the study of a defect (r2SCAN, along one configuration coordinate) run on cubic copper vanadium telluride [P-43m], Ni incorporated on the Cu sublattice finished: acceptor emission bandwidth at RT = 0.13 eV